[r²SCAN + T-matrix and Boltzmann transport] 4H-SiC (space group P63mc), Sb on Si's site, 4H polytype, hexagonal (h) Si site, charge +1, no free-carrier scattering, averaged over directions (remark: this method missed its lab check on dopants that give free carriers; the defect's scattering is probably a little low; rough, as it's largely extrapolated to long waves): κ_lat(300 K) at a defect concentration of 1×10²¹ cm⁻³ = 59.0 W/mK
[PBEsol (partly with r²SCAN force constants) + T-matrix and Boltzmann transport] wurtzite gallium nitride (space group P6₃mc, No. 186), substitutional Hg on the Ga site, charge state -1, free-carrier scattering neglected, directionally averaged (remark: the same calculation in r2SCAN missed its lab check on dopants that give free carriers; the defect's scattering is probably a little low; from a small supercell, whose images affect the defect strongly): lattice thermal conductivity at room temperature for a defect concentration of 1 × 10¹⁷ cm⁻³ = 222 W/mK, κL at room temperature with 1 × 10¹⁸ defects/cm³ = 210 W/mK, 300 K lattice thermal conductivity at a defect density of 1E19 cm-3 = 172 W/mK, kph (300 K, defect conc. 1e20 cm⁻³) = 88.5 W/mK, κ_lat(300 K) at a defect concentration of 1×10²¹ cm⁻³ = 27.2 W/mK
[PBEsol (partly with r²SCAN force constants) + T-matrix and Boltzmann transport] alpha-alumina, substitutional H on the O site, q = -1, H relaxed into a vacancy–H_i-like complex, phonon–electron scattering omitted, n_def = 1 × 10^20 cm^-3 (remark: the same calculation in r2SCAN missed its lab check on dopants that give free carriers; the defect's scattering is probably a little low): lattice thermal conductivity perpendicular to the c axis at room temperature = 27.9 W/mK, c-axis lattice thermal conductivity κL at room temperature = 28.0 W/mK
[r²SCAN + T-matrix and Boltzmann transport] bixbyite indium oxide, substitutional Al on the In site, indium site of S₆ point symmetry, charge q = +2, scattering from mobile carriers omitted, [defect] = 1 × 10²⁶ m⁻³ (remark: this method missed its lab check on dopants that give free carriers; the defect's scattering is probably a little low): κL (300 K, defect IFC perturbation only) = 9.81 W/mK
[r²SCAN + T-matrix and Boltzmann transport] cubic diamond (carbon), substitutional O dopant, q = -1, S = 1/2, n_def = 1 × 10²⁰ cm⁻³, no scattering by free electrons or holes (remark: this method missed its lab check on dopants that give free carriers; leaves out scattering by the defect's spin or reorientation; rough, as its spin state depends on the k-points): κph at room temperature for a 20 nm phonon-boundary scattering length = 61.9 W/mK, κph at room temperature for a 100 nm phonon-boundary scattering length = 162 W/mK, κph at room temperature for a 1000 nm phonon-boundary scattering length = 323 W/mK
[r²SCAN + T-matrix and Boltzmann transport] wurtzite aluminum nitride (space group P6₃mc, No. 186), substitutional H on the N site, q = -2, H relaxed into a vacancy–H_i-like complex, phonon–electron scattering omitted, n_def = 1 × 10^20 cm^-3 (remark: this method missed its lab check on dopants that give free carriers; the defect's scattering is probably a little low; its structure depends on the supercell's size): lattice thermal conductivity perpendicular to the c axis at room temperature = 149 W/mK, c-axis lattice thermal conductivity κL at room temperature = 148 W/mK
[HSE06 (partly with r²SCAN force constants) + T-matrix and Boltzmann transport] MgO (space group Fm-3m), B on O's site, charge +3, B relaxed off the site, like an interstitial beside a vacancy, no free-carrier scattering, 1e20 defects/cm³ (remark: the same calculation in r2SCAN missed its lab check on dopants that give free carriers; the defect's scattering is probably a little low): κph at room temperature for a 20 nm phonon-boundary scattering length = 14.1 W/mK, κph at room temperature for a 100 nm phonon-boundary scattering length = 20.5 W/mK, κph at room temperature for a 1000 nm phonon-boundary scattering length = 27.4 W/mK
[HSE06 (partly with r²SCAN force constants) + T-matrix and Boltzmann transport] ZnInGaO₄ (indium gallium zinc oxide) (space group R3m, No. 160), substitutional Sc on the Zn site, ordered host, defect charge +1, defect density 1E20/cm³, carrier scattering of phonons omitted, direction-averaged (remark: the same calculation in r2SCAN missed its lab check on dopants that give free carriers; the defect's scattering is probably a little low; the real, disordered material conducts heat much less well): κL (300 K, defect IFC perturbation only) = 24.6 W/mK
[PBEsol (partly with r²SCAN force constants) + Boltzmann transport (3- and 4-phonon scattering)] α-germanium (remark: the host's gap nearly or wholly closes in this functional; only informally compared with measurements): phonon thermal conductivity of the isotopically pure crystal at room temperature = 55.5 W/mK
[PBEsol (partly with r²SCAN force constants) + T-matrix and Boltzmann transport] cubic indium arsenide (space group F4̄3m, No. 216), substitutional Si on the As site, [defect] = 1×10²⁰ cm⁻³, q = -1, ignoring scattering from mobile carriers (remark: the same calculation in r2SCAN missed its lab check on dopants that give free carriers; the host's gap nearly or wholly closes in this functional): phonon thermal conductivity at room temperature with the defect's mass mismatch but unchanged force constants = 19.3 W/mK
[r²SCAN + T-matrix and Boltzmann transport] diamond cubic silicon (space group Fd3̄m, No. 227), substitutional O dopant, off-site O (O_i-vacancy-like), q = -1, spin moment 1 μB per defect, n_def = 1×10²⁰ cm⁻³, carrier scattering not included (remark: this method missed its lab check on dopants that give free carriers; leaves out scattering by the defect's spin or reorientation): κph at room temperature for a 20 nm phonon-boundary scattering length = 11.8 W/mK, κph at room temperature for a 100 nm phonon-boundary scattering length = 20.0 W/mK, κph at room temperature for a 1000 nm phonon-boundary scattering length = 29.9 W/mK
[HSE06 (partly with r²SCAN force constants) + T-matrix and Boltzmann transport] zinc-blende gallium antimonide (space group F4̄3m, No. 216), substitutional P on the Ga site, uncharged defects, concentration 1×10^20 cm^-3 (remark: the same calculation in r2SCAN missed its lab check; rough, as its electronic state depends on the k-points; the force constants are rough): κph at room temperature for a 20 nm phonon-boundary scattering length = 3.46 W/mK, κph at room temperature for a 100 nm phonon-boundary scattering length = 6.12 W/mK, κph at room temperature for a 1000 nm phonon-boundary scattering length = 9.01 W/mK
[HSE06 (partly with r²SCAN force constants) + T-matrix and Boltzmann transport] c-boron nitride, substitutional As on the B site, uncharged defects, concentration 1×10^20 cm^-3 (remark: the same calculation in r2SCAN missed its lab check; from a small supercell, whose images affect the defect strongly): κph at room temperature for a 20 nm phonon-boundary scattering length = 51.2 W/mK, κph at room temperature for a 100 nm phonon-boundary scattering length = 107 W/mK, κph at room temperature for a 1000 nm phonon-boundary scattering length = 167 W/mK
[PBEsol (partly with r²SCAN force constants) + T-matrix and Boltzmann transport] zinc-blende gallium phosphide, substitutional Ge on the P site, [defect] = 1×10²⁰ cm⁻³, q = -1, ignoring scattering from mobile carriers (remark: the same calculation in r2SCAN missed its lab check on dopants that give free carriers; the defect's scattering is probably a little low): κph at room temperature for a 20 nm phonon-boundary scattering length = 6.86 W/mK, κph at room temperature for a 100 nm phonon-boundary scattering length = 15.4 W/mK, κph at room temperature for a 1000 nm phonon-boundary scattering length = 32.1 W/mK
[PBEsol (partly with r²SCAN force constants) + T-matrix and Boltzmann transport] zinc-blende InP (space group F-43m), F on P's site, neutral, F relaxed off the site, like an interstitial beside a vacancy (remark: the same calculation in r2SCAN missed its lab check; rough, as it's largely extrapolated to long waves; rough, as an atom is too loosely held to be harmonic): κ_lat(300 K) at a defect concentration of 1×10²¹ cm⁻³ = 4.53 W/mK
[HSE06 (partly with r²SCAN force constants) + T-matrix and Boltzmann transport] β-gallium oxide (space group C2/m, No. 12), substitutional Si on the Ga site, Ga_tet site, q = +1, direction-averaged, no scattering from free electrons or holes (remark: the same calculation in r2SCAN missed its lab check on dopants that give free carriers; the defect's scattering is probably a little low): lattice thermal conductivity at room temperature for a defect concentration of 1 × 10¹⁷ cm⁻³ = 16.2 W/mK, κL at room temperature with 1 × 10¹⁸ defects/cm³ = 16.2 W/mK, 300 K lattice thermal conductivity at a defect density of 1E19 cm-3 = 16.0 W/mK, kph (300 K, defect conc. 1e20 cm⁻³) = 14.5 W/mK, κ_lat(300 K) at a defect concentration of 1×10²¹ cm⁻³ = 9.52 W/mK
[PBEsol (partly with r²SCAN force constants) + T-matrix and Boltzmann transport] cubic BAs (space group F-43m), Mg on B's site, charge -1, no free-carrier scattering, 1e20 defects/cm³ (remark: the same calculation in r2SCAN missed its lab check on dopants that give free carriers): phonon thermal conductivity at room temperature with the defect's mass mismatch but unchanged force constants = 908 W/mK, κL (300 K, defect IFC perturbation only) = 128 W/mK
[PBEsol (partly with r²SCAN force constants) + T-matrix and Boltzmann transport] rutile GeO2 (space group P42/mnm), Sn on Ge's site, neutral, 1e20 defects/cm³, averaged over directions (remark: the same calculation in r2SCAN missed its lab check): κph at room temperature for a 20 nm phonon-boundary scattering length = 12.7 W/mK, κph at room temperature for a 100 nm phonon-boundary scattering length = 21.9 W/mK, κph at room temperature for a 1000 nm phonon-boundary scattering length = 32.3 W/mK
[PBEsol (partly with r²SCAN force constants) + T-matrix and Boltzmann transport] zinc-blende GaAs (space group F-43m), H on As's site, charge -2, H relaxed off the site, like an interstitial beside a vacancy, no free-carrier scattering (remark: the same calculation in r2SCAN missed its lab check on dopants that give free carriers; the defect's scattering is probably a little low; may not be converged in the phonon mesh; from a small supercell, whose images affect the defect strongly; rough, as an atom is too loosely held to be harmonic; rough, as it relaxed to another structure than r2SCAN's; that move may be an artifact of one k-point; rough, as its distortion may be an artifact of one k-point): lattice thermal conductivity at room temperature for a defect concentration of 1 × 10¹⁷ cm⁻³ = 35.6 W/mK, κL at room temperature with 1 × 10¹⁸ defects/cm³ = 33.6 W/mK, 300 K lattice thermal conductivity at a defect density of 1E19 cm-3 = 24.8 W/mK, kph (300 K, defect conc. 1e20 cm⁻³) = 9.78 W/mK
[r²SCAN + T-matrix and Boltzmann transport] beta-silicon nitride, H interstitial, charge state -1, free-carrier scattering neglected, directionally averaged (remark: this method missed its lab check on dopants that give free carriers; the defect's scattering is probably a little low; this method makes the pure crystal's conductivity far too high): lattice thermal conductivity at room temperature for a defect concentration of 1 × 10¹⁷ cm⁻³ = 205 W/mK, κL at room temperature with 1 × 10¹⁸ defects/cm³ = 204 W/mK, 300 K lattice thermal conductivity at a defect density of 1E19 cm-3 = 194 W/mK, kph (300 K, defect conc. 1e20 cm⁻³) = 142 W/mK, κ_lat(300 K) at a defect concentration of 1×10²¹ cm⁻³ = 64.4 W/mK
[HSE06 (partly with r²SCAN force constants) + T-matrix and Boltzmann transport] zincite (zinc oxide), substitutional Mg on the Zn site, uncharged defects, concentration 1×10^20 cm^-3 (remark: the same calculation in r2SCAN missed its lab check): lattice thermal conductivity perpendicular to the c axis at room temperature = 48.5 W/mK, c-axis lattice thermal conductivity κL at room temperature = 50.3 W/mK
[HSE06 (partly with r²SCAN force constants) + T-matrix and Boltzmann transport] zinc-blende BP (space group F-43m), Cr on B's site, charge +1, 2 unpaired electrons, no free-carrier scattering (remark: the same calculation in r2SCAN missed its lab check on dopants that give free carriers; leaves out scattering by the defect's spin or reorientation; from a small supercell, whose images affect the defect strongly): lattice thermal conductivity at room temperature for a defect concentration of 1 × 10¹⁷ cm⁻³ = 530 W/mK, κL at room temperature with 1 × 10¹⁸ defects/cm³ = 492 W/mK, 300 K lattice thermal conductivity at a defect density of 1E19 cm-3 = 353 W/mK, kph (300 K, defect conc. 1e20 cm⁻³) = 156 W/mK, κ_lat(300 K) at a defect concentration of 1×10²¹ cm⁻³ = 51.7 W/mK